DFT results

We ran r2SCAN+rVV10 on monoclinic HfSeS (space group P2_1/m, No. 11) and found that its energy to release solid Se is 1.45 eV per Se atom and its first-step mass loss due to Se release is 6.8 %.
When tetragonal YNi2B2C (space group I4/mmm, No. 139) is calculated with r2SCAN, the elastic shear modulus is 82 GPa and the modulus of elasticity in tension is 215 GPa.
When monoclinic Na(NH3)BH4 (space group Cc, No. 9) is calculated with r2SCAN, the heat of formation is -0.35 eV atom⁻¹.
We ran r2SCAN on tetragonal GdCoIrSi2 (space group I-4m2, No. 119) and found that its largest site-resolved magnetic moment is 7.12 μB, its magnetic polarization J is 0.00 T, its abs(P(E_F)) is 0.0 % and its FM stabilisation energy against the most favourable competing order is -27 meV per magnetic atom.
We ran HSE06, on r2SCAN's cells on tetragonal RbCdBr3 (space group P4/mbm, No. 127) and found that its pressure coefficient of the HSE06 band gap is 125.4 meV per GPa and its band-gap deformation potential ∂E_g/∂ln V calculated with HSE06 is -3.54 eV.
We ran r2SCAN on tetragonal CoMn2O4 (space group I4_1/amd, No. 141) and found that its V/N is 10.7 Å^3/atom.
When tetragonal AgGdSe2 (space group I4_1md, No. 109) is calculated with r2SCAN, the largest site-resolved magnetic moment is 6.98 μB, the magnetic polarization J is 0.00 T and the FM stabilisation energy against the most favourable competing order is -5 meV per magnetic atom.
When Rb2CuBr2Cl2 (space group Cmce) is calculated with a test of r2SCAN+rVV10's magnetic order (no splitting calculated), the HSE06 mean altermagnetic band splitting is 0.000 eV.
When tetragonal Cs3NiCl5 (space group I4/mcm, No. 140) is calculated with r2SCAN+U+rVV10, the V/N is 33.2 Å^3/atom.
When tetragonal MnSO4 (space group I-42m, No. 121) is calculated with r2SCAN+U, the net magnetization is 0.00 μB per atom.
When orthorhombic Rb2Te3 (space group Immm, No. 71) is calculated with r2SCAN+rVV10, the D_calc is 4.71 g/cm³, the decomposition energy (negative if stable) is -20 meV atom⁻¹ and the cohesive energy (E_coh) is 2.71 eV atom⁻¹.
We ran r2SCAN on tetragonal RbCuO (space group I4/mmm, No. 139) and found that its heat of formation is -1.06 eV atom⁻¹.
When cubic Hf6PdSb (space group Pm-3, No. 200) is calculated with r2SCAN, the V/N is 20.6 Å^3/atom.
We ran r2SCAN on Yb3Ag4 (space group R-3) and found that its D_calc is 9.67 g/cm³, its decomposition energy (negative if stable) is 21 meV atom⁻¹, its cohesive energy (E_coh) is 2.81 eV atom⁻¹ and its density of states at the Fermi level is 0.70 per eV per atom.
We ran PBE on hexagonal KBePO4 (space group P6_3, No. 173) and found that its heat of formation is -2.46 eV atom⁻¹.
We ran r2SCAN on tetragonal Li2Si2O5 (space group P-4, No. 81) and found that its compression modulus is 56 GPa.